When AsCsGeLa4O5Zn2 (space group P2_1/m) is calculated with DFT (r2SCAN), the cell volume per atom is 20.5 Å³/atom.
When Ba3BiAs3 (space group P213) is calculated with r²SCAN+rVV10, the cell volume per atom is 34.3 Å³/atom.
We ran r²SCAN+rVV10 on the (110) surface of Hg2CdTeSe2 (space group Cmc21) and found that its E_surf is 0.29 J m-2.
When Nb4Re (space group I4/m) is calculated with DFT (r2SCAN), the shear elastic modulus is 64 GPa and the elastic modulus (E) is 174 GPa.